First-principles data

rigid-ion Morse (force field) gives GeSi3O8 (C2, monoclinic) a volume of 14 Å3/atom.

r²SCAN predicts that MoWC (Pnc2, orthorhombic) (+3% [100] uniaxial strain, lateral dimensions fixed) has a calculated band gap Eg of 0.0 eV.

MACE-MPA-0+D3(BJ) (machine-learned potential) gives AlGaN2 (Cm, monoclinic) (under uniaxial strain of +0.5% in the [010] direction) an energy difference ΔE with respect to the unstrained lattice of 0.258 meV per atom and a uniaxial tensile stress (negative in compression) of 1.451 GPa.

GGA-PBE predicts that MgCdSSe (P3m1, trigonal) has a me* of 0.15 m0.

GGA-PBEsol gives SnHfO4 (Cmmm, orthorhombic) (under uniaxial strain of +1% in the [010] direction) a maximum first-shell bond length around oxygen of 2.098 Å and an average transverse strain of -0.110 %.

GGA-PBE gives RbYCr2O6 (P4/mmm) (spins alternating (100) planes) a net spin moment of 0.0 μB per atom.

GGA-PBE gives NiBiSc2O6 (R3, rhombohedral) a calculated band gap Eg of 0.0 eV.

GGA-PBEsol predicts that ThGa (Cmcm) (on the lattice of ThAl) has a compression modulus of 71 GPa.

GGA-PBEsol gives Zn6AuNi5 (Pmmm, orthorhombic) a heat of formation of -0.3 eV atom⁻¹.

GGA-PBEsol gives AlYN2 (C2/m, monoclinic) a hole effective mass mh* harmonically averaged over directions of 0.518 m0, a Hill shear modulus of 95.47 GPa, an isotropic Young's modulus in the Voigt–Reuss–Hill (VRH) scheme of 233.8 GPa, a Poisson's ratio (Voigt–Reuss–Hill average) of 0.225 and a polycrystalline longitudinal sound velocity of 7.378 km/s.

CHGNet 0.3.0 (machine-learned potential) gives W7Ru (Im-3m, cubic) (under uniaxial strain of +0.8% in the [111] direction) a volume of 16 Å3/atom.

GGA-PBE gives Ga4Co4Nd3 (I-43m, cubic) a volume of 18 Å3/atom.

HSE06@PBE gives a sheet of SnPbSSe a calculated band gap Eg of 1.2 eV.

GGA-PBE predicts that TaNbW2 (P2/m) has a length of lattice vector a of 2.803 Å, a unit-cell parameter b of 4.570 Å, a unit-cell parameter c of 5.381 Å, a density of 15.69 g cm⁻³ and an average distance from each atom to its closest neighbor of 2.799 Å.

HSE03 gives BaCaTi2O6 (P4/mmm) a calculated band gap Eg of 2.9 eV.

DFT-LDA predicts that a nanosheet of H2FeO2 has an E_vac − EF of 1.4 eV.

WC gives Mo3NbS8 (P-6m2, hexagonal) (remark: doubtful: it includes the strain energy of another functional's geometry) a heat of formation of -1.1 eV atom⁻¹.

PET-OMat-S (machine-learned potential) predicts that Al4NPAs2 (P-42m, tetragonal) has a volume of 19 Å3/atom.

In experiments on unstrained CoAl (CsCl type, Pm-3m), the bulk modulus is 162 GPa. GGA-PBEsol predicts that B2 cobalt monoaluminide (constrained to the CoFe lattice) has a compression modulus of 218 GPa.

GGA-PBEsol gives LiMgN (F-43m, cubic) a heat of formation of -0.7 eV atom⁻¹.

PET-OMAD-S (machine-learned potential) gives defect chalcopyrite cadmium gallium telluride (I-4, tetragonal) a heat of formation of -0.3 eV atom⁻¹.

rVV10 predicts that GaB3N2Sb2 (Pmm2) has a density of 4.851 g cm⁻³, an average distance from each atom to its closest neighbor of 1.709 Å, a length of lattice vector a of 3.432 Å, a unit-cell parameter c of 5.913 Å and an average distance from the Sb site to its first coordination shell of 2.207 Å.

GGA-PBE gives Na6CTe (R-3m, rhombohedral) a N(E) within ~0.2 eV of EF of 0.369 states/eV per atom.

GGA-PBE gives a sheet of PTeSbSe2 (on the lattice of PTeAsSe2) (remark: doubtful) a valence band maximum below the vacuum level of 4.5 eV.